First-principles data

Formula	Case	Method	Remark	Result
amorphous InGaZnO4	Ga atom (bonded to 4 O at 1.79 to 1.90 Å), defect-free, quenched sample 3	r²SCAN	such values missed their lab check; a learned potential made the glass	⁷¹Ga quadrupole coupling C_Q (eQV_zz/h) -14.1 MHz; electric-field-gradient (EFG) asymmetry η 0.77
amorphous SiO2 with 4.1 OH per nm²	reaction O-H* + O-AlMe2* → (O)2AlMe* + CH4 (later ligand exchange; following O-H* + AlMe3 → O-AlMe2* + CH4; the grafted Al is bonded to one O and one OH of the surface), 1.45 nm² cell	r²SCAN+rVV10	not checked against measurements; one patch of a glass that a learned potential made	energy of reaction to the separated products -0.65 eV; reaction energy to the adsorbed products, before desorption -1.01 eV; desorption energy of the gaseous product 0.37 eV